First-principles data

| Compound | Symmetry | Method | Bulk modulus [GPa] | lab value |
|---|---|---|---|---|
| zinc-blende InAs | F-43m | GGA-PBEsol | 56 | bulk modulus 58.4 GPa |
| ZrGeSi4N8 | Pm | PET-OMAD-S (machine-learned potential) | 194 | - |